When famatinite (Cu3SbS4) ((001) in-plane biaxial strain of +1.5%) is calculated with GGA-PBEsol (remark: doubtful), the density of states N(E) averaged over approximately E_F ± 0.2 eV is 0.261 states/eV per atom.

When monoclinic Ti3PtSi4 (space group Pm) (+1.6% biaxial (001) strain at constant perpendicular cell length) is calculated with GGA-PBEsol, the density of states N(E) averaged over approximately E_F ± 0.2 eV is 0.662 states/eV per atom and the average in-plane normal stress (+ tensile, − compressive) is 5.554 GPa.

We ran PBE+rVV10L on orthorhombic HfZr (space group Cmmm) and found that its density of states N(E) averaged over approximately E_F ± 0.2 eV is 1.603 states/eV per atom.

We ran GGA-PBEsol on WMo5 (space group P4/mmm) (remark: doubtful) and found that its density of states N(E) averaged over approximately E_F ± 0.2 eV is 0.554 states/eV per atom.

We ran rev-vdW-DF2 on rhombohedral AuAlPI (space group R3m) and found that its density of states N(E) averaged over approximately E_F ± 0.2 eV is 0.349 states/eV per atom and its mean Fermi speed is 4.924 10⁵ m/s.

When tetragonal CrAsO4 (space group I-4) (using the AlAsO4 cell parameters) is calculated with optB86b-vdW+U, the density of states N(E) averaged over approximately E_F ± 0.2 eV is 0.684 states/eV per atom, the spin polarization ratio near the Fermi energy is 100 % and the highest spin moment of any atom is 2.986 μ_B.

We ran PBE+D3(BJ) on hexagonal ZnSiN2 (space group P-6m2) (under an applied pressure of 3 GPa) and found that its density of states N(E) averaged over approximately E_F ± 0.2 eV is 0.264 states/eV per atom and its mean Fermi speed is 5.232 10⁵ m/s.

When Mg4As2Te (space group P4/mmm) (on the lattice of Mg4As2Se) is calculated with PBE+D4, the density of states N(E) averaged over approximately E_F ± 0.2 eV is 0.440 states/eV per atom.

We ran GGA-PBE on Ti2NbMo3 (space group Cmmm) (+1.2% biaxial strain in the (001) plane) and found that its density of states N(E) averaged over approximately E_F ± 0.2 eV is 1.029 states/eV per atom.

When tetragonal NiZn is calculated with GGA-PBEsol, the density of states N(E) averaged over approximately E_F ± 0.2 eV is 0.298 states/eV per atom, the mean Fermi speed is 7.394 10⁵ m/s, the directionally averaged bare plasma frequency is 6.392 eV, the ħω_p,ab is 5.491 eV, the intraband plasma frequency ω_p (E ∥ c) is 7.891 eV and the directionally averaged resistivity–mean free path product is 9.671 10⁻¹⁶ Ω m².

We ran LDA on tetragonal SrCaRu2O6 (space group I-42m) and found that its density of states N(E) averaged over approximately E_F ± 0.2 eV is 0.788 states/eV per atom, its spin polarization ratio near the Fermi energy is -11.43 % and its highest spin moment of any atom is 0.698 μ_B.

When SbO2 (space group I41/amd) is calculated with WC, the density of states N(E) averaged over approximately E_F ± 0.2 eV is 0.235 states/eV per atom.

We ran PBE+D3(BJ) on tetragonal SrAl4 (space group I4/mmm) (using the SrGa4 cell parameters) and found that its density of states N(E) averaged over approximately E_F ± 0.2 eV is 0.253 states/eV per atom.

When Ru is calculated with GGA-PBEsol, the density of states N(E) averaged over approximately E_F ± 0.2 eV is 0.766 states/eV per atom and the mean Fermi speed is 6.999 10⁵ m/s.

We ran vdW-DF-cx on hexagonal TaSe2 (space group P63/mmc) (using the TaS2 cell parameters) and found that its density of states N(E) averaged over approximately E_F ± 0.2 eV is 0.643 states/eV per atom.

We ran rev-vdW-DF2 on rhombohedral Sn2Si3CGe4 (space group R3m) and found that its density of states N(E) averaged over approximately E_F ± 0.2 eV is 0.132 states/eV per atom.

When tetragonal WSi2 (space group I4/mmm) (-2% uniaxial strain along [100]) is calculated with LAK, the density of states N(E) averaged over approximately E_F ± 0.2 eV is 0.070 states/eV per atom, the energy difference ΔE with respect to the unstrained lattice is 7.106 meV per atom and the longitudinal stress in uniaxial tension (+) or compression (−) is -8.553 GPa.

When trigonal WMo2 (space group P-3m1) is calculated with AM05, the density of states N(E) averaged over approximately E_F ± 0.2 eV is 0.559 states/eV per atom and the mean Fermi speed is 7.494 10⁵ m/s.

We ran GGA-PBEsol on A15 Ta3Si (space group Pm-3n) and found that its density of states N(E) averaged over approximately E_F ± 0.2 eV is 1.045 states/eV per atom and its elastic modulus C44 is 66.73 GPa.

We ran GGA-PBEsol on monoclinic Pt3PdGeSi3 (space group Pm) and found that its density of states N(E) averaged over approximately E_F ± 0.2 eV is 0.237 states/eV per atom.

When trigonal W2S3Se (space group P3m1) is calculated with rev-vdW-DF2, the density of states N(E) averaged over approximately E_F ± 0.2 eV is 0.323 states/eV per atom.

When orthorhombic CuAs2 (space group Pnnm) is calculated with GGA-PBE, the density of states N(E) averaged over approximately E_F ± 0.2 eV is 0.432 states/eV per atom.

When tetragonal TiTaNbC3 (space group I4mm) (-1% [110] uniaxial strain) is calculated with r2SCAN+rVV10, the density of states N(E) averaged over approximately E_F ± 0.2 eV is 0.317 states/eV per atom.

We ran r²SCAN on a 2D sheet of Zr2VWSe8 (using the Zr2VWS8 cell parameters) and found that its density of states N(E) averaged over approximately E_F ± 0.2 eV is 0.435 states/eV per atom and its spin polarization ratio near the Fermi energy is 38.93 %.

We ran optB88-vdW on L12 LuGa3 and found that its density of states N(E) averaged over approximately E_F ± 0.2 eV is 0.369 states/eV per atom and its mean Fermi speed is 8.130 10⁵ m/s.

When rhombohedral Fe2CoNi (space group R3m) is calculated with r²SCAN, the density of states N(E) averaged over approximately E_F ± 0.2 eV is 0.902 states/eV per atom, the mean Fermi speed is 2.870 10⁵ m/s, the spin polarization ratio near the Fermi energy is -71.24 % and the highest spin moment of any atom is 2.830 μ_B.

When Sc2AuAlGe2 (space group Pmm2) is calculated with rSCAN, the density of states N(E) averaged over approximately E_F ± 0.2 eV is 0.417 states/eV per atom.

When monoclinic CuSn4AuBi4 (space group C2) ((001) in-plane biaxial strain of +0.8%) is calculated with GGA-PBE, the density of states N(E) averaged over approximately E_F ± 0.2 eV is 0.525 states/eV per atom, the energy difference ΔE with respect to the unstrained lattice is 0.926 meV per atom and the average in-plane normal stress (+ tensile, − compressive) is 0.622 GPa.

We ran GGA-PBE on rhombohedral PbSnBi2 (space group R3m) (under an applied pressure of 6 GPa) and found that its density of states N(E) averaged over approximately E_F ± 0.2 eV is 0.527 states/eV per atom.

We ran optB88-vdW on monoclinic SnWS2Se2 (space group P2/m) (under an applied pressure of 1 GPa) and found that its density of states N(E) averaged over approximately E_F ± 0.2 eV is 0.396 states/eV per atom.

We ran GGA-PBEsol on rhombohedral Ga4Sb3As (space group R3m) (remark: doubtful) and found that its density of states N(E) averaged over approximately E_F ± 0.2 eV is 0.032 states/eV per atom.

When tetragonal CuIn (space group P4/mmm) (initially P4/mmm) is calculated with GGA-PBEsol, the density of states N(E) averaged over approximately E_F ± 0.2 eV is 0.367 states/eV per atom and the mean Fermi speed is 11.12 10⁵ m/s.